LC-ωPBE-D3(BJ)/SMD//B3LYP-D4 with no outer waters gives the formation of the neutral complex [Ba(C6H4O2)(H2O)6] from [Ba(H2O)9]²⁺ and C6H4O2²⁻ with release of 3 H2O in aqueous solution (ligand, in any protonation state: catecholate) (remark: the same calculation in ωB97M-V/SMD missed its lab check; the method's mean absolute error on like measurements is 10.4 log units) a base-10 logarithm of the binding constant K at 25 °C of 12.7.

PBE0-D3(BJ)/SMD//B3LYP-D4 with 12 explicit outer waters gives the aqueous equilibrium [Al(H2O)6]³⁺ + C2H4NO2⁻ ⇌ [Al(C2H4NO2)(H2O)4]²⁺ + 2 H2O (ligand, in any protonation state: glycinate) (remark: the same calculation in ωB97M-V/SMD missed its lab check; the method's mean absolute error on like measurements is 3.3 log units) a base-10 logarithm of the binding constant K at 25 °C of 9.1.

ωB97M-V/SMD//B3LYP-D4 with no outer waters gives aqueous ligand substitution ([Cu(C2H4NO2)2(H2O)] + C2H4NO2⁻ = [Cu(C2H4NO2)3]⁻ + H2O) (ligand, in any protonation state: glycinate) (remark: this method missed its lab check; the method's mean absolute error on like measurements is 9.3 log units) a base-10 logarithm of the binding constant K at 25 °C of 1.9 and a ΔrG° at 25 °C of -11.1 kJ mol⁻¹.

PBE0-D3(BJ)/SMD//B3LYP-D4 with no outer waters gives the aqueous equilibrium [Ce(H2O)9]⁴⁺ + NO3⁻ ⇌ [Ce(NO3)(H2O)8]³⁺ + H2O (ligand, in any protonation state: nitrate) (remark: the same calculation in ωB97M-V/SMD missed its lab check; the method's mean absolute error on like measurements is 10.0 log units) a base-10 logarithm of the binding constant K at 25 °C of 2.9.

PBE0-D3(BJ)/SMD//B3LYP-D4 with 12 explicit outer waters gives I⁻ binding to [Cr(H2O)6]³⁺ in water to give [CrI(H2O)5]²⁺ and H2O (remark: the same calculation in ωB97M-V/SMD missed its lab check; the method's mean absolute error on like measurements is 3.3 log units) a base-10 logarithm of the binding constant K at 25 °C of -4.2.